DFT results

Crystal	System	Theory	Remark	Result
(2×1)-reconstructed Ge(100) surface with each dimer atom capped by a single H	etch step (*Ge)GeF3 + HCl(g) → *GeH + GeClF3(g) (HCl breaking the last Ge-Ge back bond; once the site has reacted with 2 HF), 1.28 nm² cell	HSE06-D3(BJ)//r2SCAN+rVV10	its k-points omit Γ, so the gap may be too wide	calculated pre-reaction bandgap of the thin slab with surface states 1.85 eV; E_HOMO (slab, before reaction, vs. vacuum) -5.67 eV; vacuum-referenced lowest unoccupied eigenvalue of the slab prior to the step -3.82 eV
α-cristobalite SiO2(101) with 4.9 Si-CH3 per nm²	etch step (*O)3Si(CH3) + H2O(g) → (*O)3Si(OH) + CH4(g) (H2O replacing CH3), 1.63 nm² cell	HSE06-D3(BJ)//r2SCAN+rVV10	-	calculated pre-reaction bandgap of the thin slab with surface states 7.36 eV; E_HOMO (slab, before reaction, vs. vacuum) -8.14 eV; vacuum-referenced lowest unoccupied eigenvalue of the slab prior to the step -0.78 eV; calculated E_gap (thin slab, incl. surface states, TS) 6.66 eV; calculated gap between the highest occupied and lowest unoccupied levels of the thin slab, surface states included, after the step and loss of any gaseous product 7.32 eV; E_HOMO of the reacted slab (E_vac = 0, any gas product removed) -8.16 eV
(111) surface of silicon with every outermost atom terminated by a single hydrogen atom	etch step (*Si)SiH2Cl → *SiCl + SiH2(g) (SiH2 leaving), 1.15 nm² cell	HSE06-D3(BJ)//r2SCAN+rVV10	its k-points omit Γ, so the gap may be too wide	calculated pre-reaction bandgap of the thin slab with surface states 1.85 eV; E_HOMO (slab, before reaction, vs. vacuum) -5.50 eV; vacuum-referenced lowest unoccupied eigenvalue of the slab prior to the step -3.64 eV; calculated gap between the highest occupied and lowest unoccupied levels of the thin slab, surface states included, after the step and loss of any gaseous product 1.85 eV; E_HOMO of the reacted slab (E_vac = 0, any gas product removed) -5.49 eV; position of the slab's lowest empty electronic level after the step and loss of any gaseous product (vacuum level set to zero) -3.64 eV
a-Si3N4 with coverages of 4.3 nm⁻² for F and 4.3 nm⁻² for NH	etch step (*N)2SiF2 + HF(g) + HF(g) → (*N)SiF3 + *NH + HF(g) (HF breaking the Si-N back bond, with a second HF as the proton's relay; once the site has reacted with 1 HF), at the Si that starts bonded to F at 1.58, F at 1.58, N at 1.72 and N at 1.74 Å, whose 1.72 Å bond breaks, 1.16 nm² cell	HSE06-D3(BJ)//r2SCAN+rVV10	one patch of a glass that a learned potential made; one site of one small amorphous model; the surface is metastable, as it has a lower form	calculated pre-reaction bandgap of the thin slab with surface states 5.04 eV; E_HOMO (slab, before reaction, vs. vacuum) -6.97 eV; vacuum-referenced lowest unoccupied eigenvalue of the slab prior to the step -1.93 eV
amorphous Si2N2O with surface concentrations [NH2] = 1.7 nm⁻², [OH] = 3.4 nm⁻² and [NH] = 3.4 nm⁻²	etch step (*NH)(*O)SiF2 + HF(g) → (*O)SiF3···*NH2 (HF adding across the Si-N back bond; once the site has reacted with 1 HF), at the Si that starts bonded to F at 1.58, F at 1.60, O at 1.62 and N at 1.68 Å, 1.18 nm² cell	r2SCAN+rVV10	its edge-sharing tetrahedra may be unusually reactive; one patch of a glass that a learned potential made; one site of one small amorphous model; the surface is metastable, as it has a lower form	calculated thin-slab energy gap with the products still on the surface, taking surface states into account 4.45 eV
GaN(10-10) with all top-layer Ga and N atoms singly terminated by OH and H, respectively	etch step *Ga + *OH + HF(g) + H2O(g) → *Ga-F + H2O(g) + H2O(g) (HF turning OH into H2O, with H2O as the proton's relay), 0.99 nm² cell	HSE06-D3(BJ)//r2SCAN+rVV10	-	calculated pre-reaction bandgap of the thin slab with surface states 3.84 eV; E_HOMO (slab, before reaction, vs. vacuum) -7.13 eV; vacuum-referenced lowest unoccupied eigenvalue of the slab prior to the step -3.30 eV; calculated E_gap (thin slab, incl. surface states, TS) 3.84 eV; calculated gap between the highest occupied and lowest unoccupied levels of the thin slab, surface states included, after the step and loss of any gaseous product 3.84 eV; E_HOMO of the reacted slab (E_vac = 0, any gas product removed) -7.41 eV
bare bixbyite Y2O3(111)	etch step Cl2(g) → Cl (on 1 O) + Cl (on 3 Y) (Cl2 breaking its Cl-Cl bond), 1.94 nm² cell	r2SCAN+rVV10	-	calculated pre-reaction bandgap of the thin slab with surface states 3.49 eV; calculated thin-slab energy gap with the products still on the surface, taking surface states into account 2.25 eV
H-covered Si(001)-2×1	reaction GeH3SiH3(g) + H* → GeH3* + SiH4(g) (exchange with a surface group; the molecule's Ge atom gives one of its own H atoms to the leaving group, and takes the surface's) at a surface Ge atom next to Ge, 2.36 nm² cell	HSE06-D3(BJ)//r2SCAN+rVV10	its k-points omit Γ, so the gap may be too wide	calculated pre-reaction bandgap of the thin slab with surface states included 2.42 eV; pre-reaction HOMO level of the slab relative to E_vac -5.62 eV; lowest unoccupied eigenvalue of the slab prior to the step (E_vac = 0) -3.20 eV; calculated E_gap (thin slab, incl. surface states, after reaction, any gas product removed) 2.42 eV; vacuum-referenced highest occupied level of the reacted slab once any volatile product has desorbed -5.61 eV; slab ε_LUMO referenced to the vacuum level (after the step, any evolved gas removed) -3.19 eV
H-covered AlN(0001)	neutral Ga atom on Al's site, H on three top atoms in four, 1.00 nm² cell	HSE06-D3(BJ)//r2SCAN+rVV10	its k-points omit Γ, so the gap may be too wide	calculated gap of the thin slab with its surface states (with Ga in the third atomic layer) 4.84 eV; highest occupied level of the slab (with Ga in the third atomic layer, relative to vacuum) -8.66 eV; lowest unoccupied level of the slab (with Ga in the third atomic layer, relative to vacuum) -3.82 eV; calculated gap of the thin slab with its surface states (with Ga in the fifth atomic layer) 4.81 eV; highest occupied level of the slab (with Ga in the fifth atomic layer, relative to vacuum) -8.65 eV; lowest unoccupied level of the slab (with Ga in the fifth atomic layer, relative to vacuum) -3.84 eV
hydrogen-terminated 4H-SiC(0001) with one Si-H bond per top-layer Si atom	etch step (*C)SiH3 + H(g) → *C• + SiH4(g) (H• breaking the last Si-C back bond, from the Si side; once the site has reacted with 2 H2), 0.98 nm² cell	HSE06-D3(BJ)//r2SCAN+rVV10	on the hexagonally stacked one of this polytype's two terraces	calculated pre-reaction bandgap of the thin slab with surface states 3.41 eV; E_HOMO (slab, before reaction, vs. vacuum) -6.41 eV; vacuum-referenced lowest unoccupied eigenvalue of the slab prior to the step -3.00 eV
clean (11-20) surface of AlN	neutral P atom on N's site, 1.07 nm² cell	r2SCAN+rVV10	its k-points omit Γ, so the gap may be too wide	calculated gap of the thin slab with its surface states (with P in the third atomic layer) 3.46 eV; calculated gap of the thin slab with its surface states (with P in the fourth atomic layer) 3.56 eV
hydroxylated monoclinic ZrO2(-111), with 4.5 bridging OH per nm²	etch step HBr(g) → Br (on 1 Zr) + H (on 1 O) (HBr splitting its H-Br bond, starting over Zr and O), 1.33 nm² cell	HSE06-D3(BJ)//r2SCAN+rVV10	-	calculated pre-reaction bandgap of the thin slab with surface states 5.54 eV; E_HOMO (slab, before reaction, vs. vacuum) -7.23 eV; vacuum-referenced lowest unoccupied eigenvalue of the slab prior to the step -1.69 eV; calculated thin-slab energy gap with the products still on the surface, taking surface states into account 5.08 eV
pristine AlN(10-10)	etch step NF3(g) → 3 F (each on 1 Al) + N (on 1 Al and 1 N) (NF3 breaking its N-F bond), 0.93 nm² cell	HSE06-D3(BJ)//r2SCAN+rVV10	-	calculated pre-reaction bandgap of the thin slab with surface states 3.89 eV; E_HOMO (slab, before reaction, vs. vacuum) -6.34 eV; vacuum-referenced lowest unoccupied eigenvalue of the slab prior to the step -2.45 eV; calculated thin-slab energy gap with the products still on the surface, taking surface states into account 3.27 eV